According to r2SCAN meta-GGA, a freestanding 1.17 nm (111) film of HfN (space group Fm-3m, cubic) (9 atomic layers, both faces Hf-terminated) (remark: not checked against measurements; magnetic here, unlike the bulk, perhaps spuriously) has a formation energy per atom relative to the bulk compound at 0 K (chemical potential of excess atoms taken from hafnium metal) of 0.253 eV per atom and a surface energy per nominal area at 0 K (excess atoms referenced to Hf metal) of 2.07 J m-2.